PBE predicts that Al1 Li2 Os2 Ta3 (Pn-3m, no. 224) has a magnetization M of 0.00 μB/atom. r2SCAN+U+rVV10 gives Ni2PdO3 (P-3m1) a magnetization M of 0.00 μB/atom. r2SCAN+rVV10 gives Cr1 Cs4 P4 Si1 (P2/m, no. 10) a magnetization M of 0.00 μB/atom. r2SCAN+rVV10 predicts that NaSn2I5 (I4/mcm) has a magnetization M of 0.00 μB/atom. r2SCAN gives NiVO3 (Cmcm) a magnetization M of 0.00 μB/atom. r2SCAN predicts that Ba5 Bi1 Ni5 (P-6m2, no. 187) has a magnetization M of 0.14 μB/atom. r2SCAN+rVV10 predicts that HgCd3Te4 (P-43m) has a magnetization M of 0.00 μB/atom. r2SCAN gives CsFeCoAs2 (P4/nmm) a magnetization M of 0.00 μB/atom. r2SCAN+U gives RbCo2F7 (Amm2) a magnetization M of 0.00 μB/atom. r2SCAN gives TmCuGe (P63mc) (remark: 4f moments left out) a magnetization M of 0.00 μB/atom. PBE predicts that H1 I2 Na1 (R-3m, no. 166) has a magnetization M of 0.00 μB/atom. r2SCAN predicts that Al1 Ba1 Sc1 Sr1 Te5 (Cmc21, no. 36) has a magnetization M of 0.00 μB/atom. r2SCAN predicts that Co2 H6 Li1 Ta1 (Fm-3m, no. 225) has a magnetization M of 0.03 μB/atom. r2SCAN predicts that Mg6 O8 Pt1 (Cmmm, no. 65) has a magnetization M of 0.00 μB/atom. r2SCAN predicts that Cu1 O2 Tl1 (Cmcm, no. 63) has a magnetization M of 0.00 μB/atom. r2SCAN gives TiBe2C2 (I4/mmm) a magnetization M of 0.00 μB/atom.